Calculated properties

According to r2SCAN+rVV10, Sc₃NiSn₂ (Pnma, #62) has a principal plasma energy ratio ħω_p,mid/ħω_p,max of 0.82, a solar absorption efficiency of a flat surface of 49 %, a visible light transmittance of a film 10 nm thick of 29 %, a localised surface plasmon Q factor (−ε_1/ε_2) for 1064 nm light of 0.00, an optical reflectivity at a wavelength of 1064 nm of 58 % and a difference in %R between polarizations (λ = 1064 nm) of 11 points. According to DFT (r2SCAN), LiBe₄P₃ (Cmcm, #63) (temperature: 300) has a c-axis κ_lat at 300 K from first-principles Boltzmann transport (r²SCAN) of 10.13 W/(m K). At the DFT (r2SCAN) level, Ba₄Ga₃Si (Pmm2, #25) shows an elastic shear modulus of 15 GPa and a modulus of elasticity in tension of 38 GPa. According to DFT (r2SCAN), MgIn₂N₂ (R3̄m, #166) has a V_zz(N) of 0.30 10²¹ V/m², an EFG asymmetry parameter η at N of 0.00 and a ¹⁴N NQR frequency ν_+ of 0.110 MHz. According to r2SCAN+rVV10, Nb₃P₂ (P4/m, #83) has a heat of formation of -0.98 eV atom⁻¹. According to an independent-particle absorption spectrum (r2SCAN+rVV10, shifted to HSE06's gap), InGaS₃ (P6₁, #169) has a calculated absorption onset offset E_onset − E_g of 0.13 eV, a birefringence Δn at 589 nm of 0.029 and an index of refraction n for 589 nm light of 2.50. At the r2SCAN+rVV10 level, CdZn₄Se₄S (R3m, #160) shows an atomic volume of 22.9 Å³/atom. At the DFT (r2SCAN) level, the (101) surface plane of Tl₂SeBr₄Cl₂ (I4/mmm, #139) shows an ionization potential of 6.92 eV. According to Eliashberg theory (on r2SCAN's linear response, with PBEsol's spin-orbit correction), Nb6PdPt (Pm-3) has a Sommerfeld coefficient γ (r2SCAN, SOC-corrected where applicable) of 34.39 mJ/(mol K²), an anisotropic Migdal–Eliashberg critical temperature T_c (r²SCAN, SOC-corrected where applicable) of 11.6 K, a dimensionless e-ph coupling constant of 1.12, a T_c (isotropic Migdal–Eliashberg) of 12.0 K, a superconducting gap variation across the Fermi surface (r2SCAN, SOC-corrected where applicable) of 27 % and a clean-limit London penetration depth (r2SCAN, with any spin-orbit correction) of 111 nm. At the r2SCAN+rVV10 level, CuAlSnS₄ (Imma, #74) shows a density ρ of 4.27 g/cc, an energy above the convex hull of competing phases of -16 meV atom⁻¹ and an atomization energy per atom of 4.17 eV atom⁻¹. When CuAlSnS4 (α, cubic) is measured, the density is 4.08 g/cm³ (direct density measurement). At the r2SCAN+rVV10 level, Pb2Sb2Te4S (P-3m1) shows an incompressibility of 36 GPa. At the r2SCAN+rVV10 level, the (111) surface plane of CsSbSe₂ (P2₁/c, #14) shows a γ_surf of 0.28 J/m². At the DFT (r2SCAN) level, YAlTeO₆ (P3̄1c, #163) shows a calculated energy band gap of 4.53 eV. At the r2SCAN+rVV10 level, LaInO (P4/nmm) shows an elastic shear modulus of 16 GPa and a modulus of elasticity in tension of 44 GPa. At the r2SCAN, of the electrons alone, at long wavelengths level, ordered Bi₂Te₁.₅S₁.₅ (R3m, #160) shows a birefringence Δn of 0.972 and a n of 4.086. At the G0W0@r2SCAN level, Ga2SnBi2 (I4/mmm) shows an inelastic lifetime τ of 2 eV electrons in the G0W0 approximation of 9.7 fs, a G₀W₀ IMFP for 2 eV electrons of 9.6 nm, a G₀W₀ IMFP for 5 eV electrons of 1.7 nm, a hot-hole lifetime at 2 eV (G0W0) of 6.8 fs and a hot-hole inelastic mean free path λ_h at 2 eV from one-shot GW of 6.7 nm.